First-principles data

Q: What does HSE06 on r2SCAN geometries give for the 24 Ga atoms in amorphous GaZnO_x (Ga/Zn = 1/2) (defect-free, quenched sample 3) (remark: such values missed their lab check; a learned potential made the glass)?
A: The ⁷¹Ga C_Q magnitude averaged over all sites is 14.6 MHz and the average magnitude of C_Q(⁷¹Ga) for the 23 Ga atoms bonded to 4 O is 15.0 MHz.

Task: estimate the LAK on r2SCAN geometries result for amorphous InGaO_x (In/Ga = 2/1) (defect-free) (remark: such values missed their lab check; a learned potential made the glass).
Answer: average magnitude of the ⁷¹Ga quadrupole coupling constant C_Q, maximum of 8 quenched samples 19.5 MHz and 1σ inter-sample scatter of the mean ⁷¹Ga NQCC magnitude, C_Q, over 8 quenched models 1.5 MHz

Task: estimate the r2SCAN meta-GGA result for the 14 Ga atoms in amorphous In-Ga-Zn oxide (In:Ga:Zn = 3:1:1) (defect-free, quenched sample 7) (remark: such values missed their lab check; a learned potential made the glass).
Answer: ⁷¹Ga C_Q magnitude averaged over all sites 18.4 MHz, average magnitude of C_Q(⁷¹Ga) for the 6 Ga atoms bonded to 4 O 19.2 MHz and average magnitude of C_Q(⁷¹Ga) for the 8 Ga atoms bonded to 5 O 17.8 MHz

Task: estimate the LAK on r2SCAN geometries result for amorphous In-Ga oxide (In:Ga = 1:5) (defect-free) (remark: such values missed their lab check; a learned potential made the glass).
Answer: average magnitude of the ⁷¹Ga quadrupole coupling constant C_Q, maximum of 8 quenched samples 18.7 MHz and 1σ inter-sample scatter of the mean ⁷¹Ga NQCC magnitude, C_Q, over 8 quenched models 0.9 MHz